First-principles data

amorphous Al2O3 with 7.2 OH per nm², surface O atom (bonded to H and 2 Al, and to Hf of the adsorbate; donating an H bond to O; 1.3 Å below the adsorbate-free surface's top heavy atom) beside intact adsorbed Hf(OtBu)4, coverage 0.45 per nm²
functional: r²SCAN+rVV10
remark: one small patch, and a learned potential made the glass; the surface is metastable, as it has a lower form; partly dissociated, with a bond stretched by over 18%; a bond of the surface opens
O–H bond length: 0.99 angstrom
d_min(O–Al): 1.89 angstrom
length of the longest oxygen–aluminum bond: 1.93 angstrom
substrate–adsorbate bond distance d(O–Hf): 2.60 angstrom
donated H-bond length (H···O): 1.89 angstrom